compound & space group & case & functional & remark & result & experiment \\
\hline
AgPdSn & #139 & in the AgAuSn lattice & r2SCAN & - & DOS within ~0.2 eV of E$_{F}$ 0.421 states/eV per atom & - \\
Si4GeSn3 & P2 & +2% uniaxial strain along [010] & PET-MAD-S 1.6 (machine-learned potential) & - & strain energy per atom 2.190 meV/atom; σ$_{uniaxial}$ (tensile > 0) 1.386 GPa & - \\
Cu$_{4}$SnN$_{4}$ & #215 & - & r2SCAN & - & DOS within ~0.2 eV of E$_{F}$ 0.684 states/eV per atom & - \\
PtIrGeSi & Pm & - & PBE & - & heat of formation -0.53 eV per atom & - \\
Ag$_{2}$InGaO$_{4}$ & #10 & - & PBEsol & without LO-TO splitting & top zone-centre optical mode 624 1/cm & - \\
HfWO$_{5}$ & #31 & - & PBE & doubtful & harmonic mean of the directional hole effective masses 1.679 mₑ & - \\
chalcopyrite CuBSe$_{2}$ & - & - & PET-OMat-S+D3(BJ) (machine-learned potential) & - & mean atomic volume 16.6 Å³ per atom & - \\
TaWS$_{4}$ & - & atomically thin sheet, biaxial in-plane strain ε = +3.6% & optB88-vdW & - & DOS within ~0.2 eV of E$_{F}$ 0.360 states/eV per atom; strain energy per atom 40.38 meV/atom; mean in-plane 2D stress (positive = tensile) 5.434 N/m & - \\
anatase-type SnO$_{2}$ & - & - & PBE0+D3(BJ)-ATM & - & computed bandgap energy 3.97 eV & SnO2 (tetragonal, P42/mnm): band gap = 3.6 eV \\
CuAl3 & Cmmm & - & PBE & - & computed bandgap energy 0.00 eV & - \\
Ca$_{2}$GaTaN$_{4}$ & #99 & in the Sr$_{2}$GaTaN$_{4}$ lattice & HSE06@PBE & - & computed bandgap energy 2.07 eV & - \\
LaAlRu & Imma & +0.75% biaxial strain in the (001) plane & PBE & - & DOS within ~0.2 eV of E$_{F}$ 0.657 states/eV per atom; strain energy per atom 0.668 meV/atom; mean in-plane stress σ$_{∥}$ (positive = tensile) 0.833 GPa & - \\
ZnTe & #63 & - & PET-OMat-S (machine-learned potential) & - & heat of formation -0.16 eV per atom & ZnTe (F-43m): formation enthalpy = -119.3 kJ/mol (298 K) \\
WTi$_{3}$Si$_{3}$Ge & #6 & +1.2% (001) biaxial strain & PET-OMat-S (machine-learned potential) & - & mean atomic volume 15.4 Å³ per atom & - \\
Ga$_{3}$AlN$_{3}$Sb & #156 & - & MACE-MPA-0 (machine-learned potential) & - & heat of formation -0.50 eV per atom & - \\
B1 LaS & - & - & PBEsol & - & elastic constant C$_{44}$ 19.68 GPa; Voigt-Reuss-Hill Poisson ratio ν$_{VRH}$ 0.309; aggregate compressional wave velocity V$_{P}$ 5.025 km/s; S-wave velocity of the polycrystalline material 2.642 km/s; Debye temperature from elastic constants 301.5 K & Debye temperature = 276 K (NaCl type, calorimetric, from specific heat at helium temperatures) \\
Zr$_{3}$Ge$_{3}$N$_{8}$ & #44 & -1% uniaxial strain parallel to [001] & PBE & - & strain energy per atom 0.644 meV/atom; σ$_{uniaxial}$ (tensile > 0) -1.513 GPa & - \\
ordered In$_{0.375}$Sc$_{0.625}$N & #156 & - & PET-OMAD-S+D3(BJ) (machine-learned potential) & without LO-TO splitting & top zone-centre optical mode 622 1/cm & - \\
ordered AlSe$_{0.75}$S$_{0.25}$ & #156 & - & LDA & doubtful: it includes the strain energy of another functional's geometry & heat of formation -0.74 eV per atom & - \\
BaHf$_{2}$W$_{2}$S$_{6}$ & #123 & - & revPBE & doubtful: it includes the strain energy of another functional's geometry & heat of formation -1.01 eV per atom & - \\
MgZn3O4 & P3m1 & +1.2% biaxial strain in the (11-20) plane & PBEsol & - & (11-20) out-of-plane strain -1.272 % & - \\
Ga2AlNAs2 & P3m1 & +1.5% biaxial strain in the (0001) plane & PET-OMAD-S (machine-learned potential) & - & mean atomic volume 19.1 Å³ per atom & - \\
Eu$_{2}$NdPt$_{9}$ & #166 & - & PBE+U & - & heat of formation -0.78 eV per atom & - \\
NaY$_{2}$FeO$_{6}$ & #148 & - & LDA & - & largest local magnetic moment (spin contribution) 2.486 μB & - \\